Relaxed structures from a DFT study of Zn on Si's site at the Lomer edge dislocation in Si (Fd-3m)

They can include metastable forms and reference structures, such as a clean host or a free molecule. Learned potentials proposed many of the starting structures, and made any amorphous part.

The defect in the dipole's cell (Si559Zn, charge -2), relaxed in r2SCAN:
560
Lattice="19.118 -19.3038 -1.9265 19.1181 19.3038 1.9234 0 0 15.3992" pbc="T T T"
Si 19.201 -17.249 -0.002
Si 21.217 -15.867 -0.002
Si 17.396 -15.835 0.003
Si 15.895 -11.684 -0.002
Si 19.633 -11.738 -0.002
Si 23.474 -11.73 -0.003
Si 12.127 -11.56 -0.002
Si 25.45 -10.362 -0.004
Si 10.195 -10.295 -0.001
Si 14.05 -10.297 -0.001
Si 17.784 -10.321 -0.001
Si 21.554 -10.343 -0.003
Si 8.274 -6.474 -0.001
Si 12.116 -6.474 -0.001
Si 15.828 -6.311 -0.001
Si 19.534 -6.193 -0.002
Si 23.41 -6.156 -0.004
Si 27.378 -6.024 0.015
Si 31.247 -6.024 0.015
Si 10.195 -5.24 -0.001
Si 6.491 -5.024 -0.001
Si 13.899 -5.025 -0.001
Si 17.579 -4.816 -0.002
Si 21.398 -4.805 -0.004
Si 25.303 -4.73 -0.016
Si 33.322 -4.731 -0.016
Si 29.312 -4.56 -0.03
Si 9.004 -1.245 -0.001
Si 11.386 -1.245 0
Si 5.413 -0.765 0
Si 14.975 -0.764 -0.001
Si 1.544 -0.707 0
Si 18.846 -0.707 -0.001
Si 22.718 -0.663 -0.005
Si 35.907 -0.662 -0.007
Si 26.623 -0.547 -0.031
Si 32.003 -0.547 -0.031
Si 18.845 -18.594 1.922
Si 17.585 -14.482 1.926
Si 21.397 -14.496 1.923
Si 19.535 -13.104 1.925
Si 23.396 -13.134 1.922
Si 15.825 -12.997 1.924
Si 10.195 -9.014 1.924
Si 14.051 -9.012 1.924
Si 17.785 -8.985 1.924
Si 21.557 -8.951 1.922
Si 25.45 -8.939 1.93
Si 29.312 -8.919 1.923
Si 8.263 -7.749 1.925
Si 12.127 -7.749 1.924
Si 15.894 -7.624 1.924
Si 19.629 -7.562 1.923
Si 23.474 -7.565 1.919
Si 27.364 -7.484 1.918
Si 10.195 -3.994 1.924
Si 6.583 -3.722 1.924
Si 13.806 -3.723 1.924
Si 17.39 -3.459 1.923
Si 21.219 -3.433 1.921
Si 25.17 -3.339 1.914
Si 33.456 -3.34 1.914
Si 29.313 -3.147 1.906
Si 8.506 -2.479 1.924
Si 11.884 -2.48 1.925
Si 4.986 -2.099 1.925
Si 15.402 -2.098 1.923
Si 19.2 -2.053 1.922
Si 23.061 -2.019 1.919
Si 35.564 -2.019 1.918
Si 27.064 -1.892 1.901
Si 31.561 -1.893 1.901
Si 7.941 1.896 1.924
Si 12.448 1.897 1.924
Si 3.941 2.022 1.925
Si 16.449 2.023 1.924
Si 20.307 2.056 1.923
Si 24.091 2.106 1.927
Si 34.536 2.106 1.925
Si 27.626 2.469 1.911
Si 30.999 2.467 1.912
Si 10.194 3.113 1.924
Si 6.045 3.344 1.924
Si 14.343 3.344 1.924
Si 18.291 3.438 1.924
Si 22.112 3.469 1.928
Si 25.703 3.716 1.922
Si 32.922 3.714 1.921
Si 29.313 3.986 1.921
Si 8.26 7.49 1.924
Si 12.129 7.49 1.924
Si 16.033 7.573 1.924
Si 19.875 7.566 1.924
Si 23.613 7.621 1.922
Si 27.381 7.744 1.922
Si 10.194 8.937 1.922
Si 14.056 8.941 1.923
Si 17.952 8.96 1.924
Si 21.724 8.984 1.923
Si 25.457 9.008 1.923
Si 23.68 12.994 1.923
Si 16.097 13.147 1.923
Si 19.972 13.111 1.924
Si 18.108 14.499 1.921
Si 21.927 14.487 1.923
Si 19.197 -17.251 3.847
Si 21.213 -15.869 3.847
Si 17.388 -15.843 3.848
Si 15.894 -11.684 3.849
Si 19.634 -11.736 3.848
Si 12.127 -11.56 3.849
Si 10.195 -10.295 3.849
Si 14.05 -10.296 3.849
Si 17.783 -10.321 3.849
Si 21.555 -10.342 3.847
Si 8.274 -6.474 3.849
Si 12.116 -6.474 3.849
Si 15.828 -6.311 3.849
Si 19.534 -6.194 3.848
Si 23.403 -6.163 3.846
Si 27.356 -6.032 3.843
Si 31.269 -6.033 3.843
Si 10.195 -5.24 3.849
Si 6.49 -5.024 3.849
Si 13.899 -5.025 3.849
Si 17.58 -4.816 3.848
Si 21.398 -4.805 3.846
Si 25.293 -4.734 3.843
Si 33.331 -4.734 3.843
Si 29.312 -4.555 3.847
Si 9.004 -1.245 3.849
Si 11.386 -1.245 3.849
Si 5.41 -0.766 3.85
Si 14.978 -0.765 3.848
Si 1.538 -0.709 3.849
Si 18.851 -0.709 3.848
Si 22.726 -0.668 3.846
Si 35.9 -0.668 3.844
Si 26.667 -0.553 3.836
Si 31.959 -0.554 3.835
Si 7.546 0.544 3.849
Si 12.843 0.545 3.849
Si 3.603 0.668 3.849
Si 16.786 0.669 3.848
Si 20.662 0.711 3.847
Si 24.534 0.767 3.846
Si 34.093 0.767 3.844
Si 28.12 1.242 3.843
Si 30.505 1.241 3.844
Si 10.194 4.576 3.849
Si 6.172 4.743 3.849
Si 14.217 4.743 3.849
Si 18.111 4.809 3.849
Si 25.61 5.019 3.846
Si 33.015 5.018 3.845
Si 29.313 5.233 3.846
Si 8.232 6.04 3.848
Si 12.156 6.04 3.848
Si 16.11 6.169 3.849
Si 23.683 6.308 3.848
Si 27.393 6.469 3.848
Si 31.233 6.469 3.847
Si 21.723 10.32 3.848
Si 25.457 10.292 3.848
Si 17.95 10.352 3.849
Si 16.033 11.738 3.846
Si 19.878 11.742 3.848
Si 23.613 11.68 3.848
Si 12.142 11.819 3.844
Si 22.116 15.844 3.848
Si 18.287 15.871 3.847
Si 20.307 17.251 3.847
Si 23.469 -11.737 3.851
Si 25.444 -10.372 3.851
Si 21.923 4.821 3.852
Si 19.973 6.2 3.85
Si 14.057 10.365 3.856
Si 18.846 -18.594 5.774
Si 17.585 -14.483 5.769
Si 21.394 -14.5 5.772
Si 19.534 -13.105 5.771
Si 23.392 -13.141 5.772
Si 15.824 -12.997 5.774
Si 10.195 -9.014 5.774
Si 14.051 -9.011 5.774
Si 17.785 -8.985 5.773
Si 21.556 -8.952 5.773
Si 25.452 -8.932 5.772
Si 29.312 -8.92 5.772
Si 8.263 -7.749 5.774
Si 12.127 -7.749 5.774
Si 15.895 -7.624 5.774
Si 19.629 -7.562 5.773
Si 23.472 -7.565 5.773
Si 27.375 -7.474 5.772
Si 10.195 -3.994 5.774
Si 6.583 -3.722 5.774
Si 13.807 -3.722 5.774
Si 17.391 -3.459 5.773
Si 21.22 -3.435 5.773
Si 25.168 -3.341 5.772
Si 33.457 -3.342 5.772
Si 29.313 -3.118 5.772
Si 8.506 -2.479 5.774
Si 11.884 -2.48 5.774
Si 4.985 -2.1 5.775
Si 15.403 -2.098 5.773
Si 19.201 -2.053 5.773
Si 23.061 -2.019 5.773
Si 35.563 -2.019 5.772
Si 27.062 -1.89 5.772
Si 31.563 -1.89 5.772
Si 7.939 1.895 5.774
Si 12.449 1.895 5.774
Si 3.938 2.021 5.774
Si 16.451 2.022 5.773
Si 20.311 2.053 5.773
Si 24.106 2.096 5.773
Si 34.52 2.096 5.771
Si 27.626 2.472 5.772
Si 31 2.471 5.773
Si 10.194 3.112 5.773
Si 6.044 3.343 5.773
Si 14.344 3.343 5.774
Si 18.294 3.436 5.773
Si 22.12 3.461 5.773
Si 25.704 3.719 5.772
Si 32.921 3.718 5.772
Si 29.313 3.989 5.772
Si 8.259 7.486 5.775
Si 12.13 7.486 5.775
Si 16.038 7.567 5.777
Si 19.875 7.568 5.774
Si 23.614 7.621 5.773
Si 27.382 7.744 5.773
Si 10.194 8.933 5.772
Si 14.062 8.932 5.777
Si 17.952 8.96 5.774
Si 21.725 8.984 5.773
Si 25.458 9.008 5.773
Si 23.68 12.994 5.773
Si 16.104 13.14 5.772
Si 19.972 13.11 5.773
Si 18.108 14.499 5.772
Si 21.926 14.487 5.773
Si 19.2 -17.25 7.699
Si 21.215 -15.869 7.698
Si 17.396 -15.835 7.693
Si 15.894 -11.684 7.699
Si 19.631 -11.739 7.697
Si 23.469 -11.737 7.694
Si 12.127 -11.561 7.699
Si 25.444 -10.372 7.694
Si 10.195 -10.296 7.699
Si 14.05 -10.297 7.698
Si 17.783 -10.322 7.698
Si 21.553 -10.345 7.697
Si 8.274 -6.474 7.699
Si 12.116 -6.474 7.699
Si 15.828 -6.311 7.699
Si 19.534 -6.194 7.698
Si 23.403 -6.163 7.699
Si 27.356 -6.032 7.701
Si 31.269 -6.033 7.702
Si 10.195 -5.24 7.699
Si 6.49 -5.024 7.699
Si 13.899 -5.025 7.699
Si 17.58 -4.816 7.698
Si 21.398 -4.805 7.699
Si 25.293 -4.734 7.702
Si 33.331 -4.734 7.702
Si 29.312 -4.555 7.697
Si 9.004 -1.245 7.699
Si 11.386 -1.245 7.699
Si 5.41 -0.766 7.699
Si 14.978 -0.765 7.698
Si 1.538 -0.709 7.7
Si 18.851 -0.709 7.699
Si 22.726 -0.668 7.7
Si 35.9 -0.668 7.699
Si 26.667 -0.553 7.709
Si 31.959 -0.554 7.709
Si 7.546 0.544 7.699
Si 12.842 0.545 7.699
Si 3.603 0.668 7.699
Si 16.786 0.669 7.698
Si 20.661 0.711 7.699
Si 24.534 0.767 7.7
Si 34.093 0.767 7.699
Si 28.12 1.242 7.701
Si 30.505 1.241 7.701
Si 10.194 4.573 7.699
Si 6.171 4.741 7.699
Si 14.218 4.741 7.699
Si 18.114 4.805 7.698
Si 21.924 4.821 7.695
Si 25.611 5.019 7.699
Si 33.015 5.018 7.699
Si 29.313 5.232 7.699
Si 8.232 6.037 7.699
Si 12.156 6.037 7.699
Si 16.114 6.163 7.699
Si 19.974 6.199 7.696
Si 23.683 6.308 7.698
Si 27.393 6.468 7.697
Si 31.233 6.468 7.697
Si 21.722 10.321 7.698
Si 25.457 10.292 7.698
Si 14.055 10.371 7.699
Si 17.951 10.35 7.699
Si 16.034 11.738 7.699
Si 19.877 11.742 7.698
Si 23.613 11.68 7.698
Si 12.132 11.83 7.699
Si 22.115 15.844 7.698
Si 18.286 15.869 7.698
Si 20.305 17.251 7.698
Si 18.85 -18.594 9.624
Si 17.584 -14.485 9.623
Si 21.398 -14.496 9.623
Si 19.533 -13.106 9.623
Si 23.397 -13.134 9.622
Si 15.825 -12.998 9.624
Si 10.195 -9.015 9.624
Si 14.051 -9.012 9.623
Si 17.785 -8.985 9.623
Si 21.556 -8.952 9.622
Si 25.45 -8.939 9.615
Si 29.312 -8.919 9.621
Si 8.263 -7.75 9.624
Si 12.127 -7.75 9.623
Si 15.894 -7.625 9.623
Si 19.629 -7.562 9.623
Si 23.473 -7.566 9.625
Si 27.364 -7.484 9.627
Si 10.195 -3.994 9.624
Si 6.583 -3.722 9.624
Si 13.806 -3.722 9.623
Si 17.39 -3.459 9.623
Si 21.219 -3.433 9.625
Si 25.17 -3.339 9.631
Si 33.456 -3.34 9.631
Si 29.313 -3.147 9.638
Si 8.506 -2.479 9.623
Si 11.884 -2.48 9.624
Si 4.986 -2.099 9.625
Si 15.402 -2.098 9.623
Si 19.2 -2.053 9.624
Si 23.061 -2.019 9.627
Si 35.564 -2.019 9.626
Si 27.064 -1.892 9.644
Si 31.561 -1.892 9.644
Si 7.94 1.896 9.624
Si 12.448 1.896 9.624
Si 3.94 2.022 9.624
Si 16.449 2.023 9.623
Si 20.308 2.055 9.624
Si 24.091 2.106 9.62
Si 34.536 2.106 9.618
Si 27.626 2.469 9.633
Si 30.999 2.467 9.633
Si 10.194 3.112 9.624
Si 6.045 3.344 9.624
Si 14.343 3.343 9.624
Si 18.292 3.437 9.624
Si 22.112 3.468 9.619
Si 25.703 3.715 9.623
Si 32.922 3.714 9.623
Si 29.313 3.986 9.624
Si 8.259 7.486 9.622
Si 12.13 7.486 9.622
Si 16.038 7.567 9.62
Si 19.877 7.565 9.623
Si 23.613 7.621 9.623
Si 27.381 7.743 9.623
Si 10.194 8.933 9.625
Si 14.062 8.931 9.621
Si 17.954 8.959 9.624
Si 21.724 8.983 9.623
Si 25.458 9.007 9.622
Si 23.68 12.994 9.623
Si 16.104 13.14 9.625
Si 19.972 13.11 9.624
Si 18.108 14.499 9.625
Si 21.926 14.487 9.623
Si 19.202 -17.248 11.548
Si 21.217 -15.867 11.547
Si 17.392 -15.841 11.548
Si 15.895 -11.684 11.548
Si 19.633 -11.738 11.548
Si 23.474 -11.73 11.548
Si 12.127 -11.561 11.548
Si 25.45 -10.363 11.549
Si 10.195 -10.296 11.549
Si 14.05 -10.297 11.548
Si 17.784 -10.321 11.548
Si 21.554 -10.343 11.548
Si 8.274 -6.474 11.549
Si 12.116 -6.474 11.548
Si 15.827 -6.311 11.548
Si 19.534 -6.193 11.547
Si 23.41 -6.156 11.548
Si 27.378 -6.024 11.529
Si 31.247 -6.024 11.529
Si 10.195 -5.24 11.549
Si 6.491 -5.024 11.549
Si 13.899 -5.025 11.548
Si 17.579 -4.816 11.548
Si 21.398 -4.805 11.55
Si 9.004 -1.245 11.548
Si 11.386 -1.246 11.549
Si 5.413 -0.765 11.549
Si 14.975 -0.764 11.548
Si 1.543 -0.707 11.549
Si 18.846 -0.707 11.548
Si 7.547 0.545 11.549
Si 12.841 0.545 11.549
Si 3.606 0.668 11.549
Si 16.782 0.669 11.548
Si 20.657 0.711 11.548
Si 24.522 0.779 11.536
Si 34.104 0.779 11.534
Si 10.194 4.575 11.549
Si 6.172 4.743 11.549
Si 14.217 4.743 11.549
Si 18.11 4.809 11.549
Si 21.924 4.819 11.548
Si 25.609 5.017 11.549
Si 33.016 5.016 11.548
Si 29.313 5.233 11.548
Si 8.232 6.04 11.549
Si 12.156 6.04 11.549
Si 16.11 6.169 11.549
Si 19.974 6.198 11.548
Si 23.682 6.307 11.548
Si 27.392 6.467 11.547
Si 31.234 6.467 11.547
Si 21.722 10.32 11.547
Si 25.457 10.292 11.547
Si 14.057 10.365 11.541
Si 17.951 10.351 11.549
Si 19.877 11.741 11.549
Si 23.613 11.68 11.547
Si 22.116 15.844 11.548
Si 20.307 17.251 11.549
Si 25.302 -4.731 11.561
Si 33.322 -4.731 11.561
Si 29.312 -4.56 11.575
Si 22.719 -0.663 11.551
Si 35.907 -0.663 11.55
Si 26.623 -0.547 11.577
Si 32.003 -0.547 11.576
Si 28.117 1.219 11.55
Si 30.508 1.219 11.551
Si 16.033 11.738 11.551
Si 12.142 11.819 11.554
Si 18.287 15.871 11.55
Si 18.85 -18.593 13.472
Si 17.584 -14.485 13.472
Si 21.398 -14.496 13.472
Si 19.534 -13.106 13.473
Si 23.397 -13.134 13.472
Si 15.825 -12.998 13.473
Si 10.195 -9.015 13.473
Si 14.051 -9.012 13.473
Si 17.786 -8.984 13.473
Si 21.559 -8.95 13.472
Si 25.462 -8.922 13.472
Si 29.312 -8.911 13.472
Si 8.263 -7.75 13.474
Si 12.127 -7.75 13.473
Si 15.895 -7.624 13.473
Si 19.63 -7.562 13.472
Si 23.476 -7.562 13.472
Si 27.38 -7.458 13.472
Si 10.195 -3.994 13.474
Si 6.586 -3.723 13.474
Si 13.804 -3.723 13.473
Si 17.383 -3.459 13.472
Si 21.203 -3.43 13.472
Si 25.157 -3.302 13.472
Si 33.469 -3.304 13.472
Zn 29.313 -3.054 13.472
Si 8.508 -2.479 13.473
Si 11.883 -2.48 13.474
Si 4.991 -2.099 13.474
Si 15.398 -2.098 13.473
Si 19.189 -2.053 13.473
Si 23.044 -2.027 13.473
Si 35.58 -2.027 13.472
Si 27.058 -1.893 13.472
Si 31.568 -1.893 13.472
Si 7.941 1.897 13.474
Si 12.448 1.897 13.474
Si 3.941 2.023 13.474
Si 16.449 2.024 13.473
Si 20.306 2.056 13.473
Si 24.096 2.099 13.473
Si 34.53 2.099 13.471
Si 27.629 2.466 13.472
Si 30.996 2.466 13.472
Si 10.194 3.113 13.474
Si 6.046 3.344 13.474
Si 14.343 3.344 13.474
Si 18.291 3.438 13.473
Si 22.116 3.463 13.473
Si 25.705 3.712 13.472
Si 32.92 3.711 13.472
Si 29.313 3.986 13.472
Si 8.26 7.49 13.474
Si 12.129 7.49 13.474
Si 16.033 7.573 13.474
Si 19.875 7.566 13.473
Si 23.612 7.621 13.472
Si 27.381 7.743 13.472
Si 10.194 8.937 13.476
Si 14.056 8.941 13.475
Si 17.952 8.96 13.474
Si 21.723 8.984 13.473
Si 25.457 9.007 13.472
Si 23.68 12.994 13.472
Si 16.097 13.147 13.474
Si 19.972 13.111 13.473
Si 18.108 14.499 13.475
Si 21.927 14.487 13.473
Si 7.548 0.545 15.399
Si 12.841 0.546 15.399
Si 3.606 0.669 15.399
Si 16.782 0.67 15.398
Si 20.656 0.711 15.398
Si 24.522 0.779 15.409
Si 34.104 0.779 15.408
Si 28.117 1.219 15.393
Si 30.508 1.219 15.394
Si 10.194 4.576 15.399
Si 6.172 4.743 15.398
Si 14.216 4.743 15.399
Si 18.11 4.809 15.398
Si 21.924 4.819 15.398
Si 25.609 5.017 15.396
Si 33.016 5.016 15.395
Si 29.313 5.233 15.396
Si 8.232 6.041 15.399
Si 12.156 6.041 15.399
Si 16.11 6.17 15.399
Si 19.974 6.199 15.398
Si 23.682 6.307 15.397
Si 27.392 6.468 15.397
Si 31.234 6.467 15.397
Si 21.721 10.321 15.397
Si 25.456 10.292 15.397
Si 14.045 10.382 15.399
Si 17.948 10.353 15.398
Si 16.031 11.741 15.399
Si 19.876 11.742 15.398
Si 23.613 11.68 15.397
Si 12.126 11.845 15.399
Si 22.123 15.844 15.398
Si 18.304 15.874 15.398
Si 20.317 17.251 15.398
